| formula | space group | case | theory | magnetic moment of Ti [μB] | relaxation volume [Å³] | shortest Ti-C distance [Å] |
|---|---|---|---|---|---|---|
| V$_{2}$AlC | P6$_{3}$/mmc | one added atom of titanium, having taken the site of one V, which it pushed off | r²SCAN | 0 | 18.3 | 2.08 |